First-principles data

[HSE06 on r2SCAN geometries] amorphous In-Zn oxide (In:Zn = 1:2), Zn atom (bonded to 4 O at 1.91 to 2.00 Å), defect-free, quenched sample 7 (remark: such values missed their lab check; a learned potential made the glass): electric quadrupole interaction constant C_Q(⁶⁷Zn) = 21.2 MHz
[PBEsol] B in an interstitial site at the commensurate RuAl(110)/low-quartz SiO₂(0001) interface with O termination on the SiO₂ side, area per solute 1.26 nm², supercell with 10:6 surface cells, rotation angle 0°, in-plane strains in SiO₂ of 1.1% and -1% (remark: the same calculation in r2SCAN missed its lab check; an idealized interface, with no sites tried inside the SiO2; the partner has distorted; the fracture surfaces are metastable; a lower, rearranged form isn't counted; the interface was relaxed in a higher electronic state; on the faces it's nearly two separate defects; the conductor would break within itself first; the bare oxygen-rich face may have a lower form): Rice-Wang change in work of separation per solute atom, solute on the RuAl fracture surface (negative if embrittling) = -0.55 eV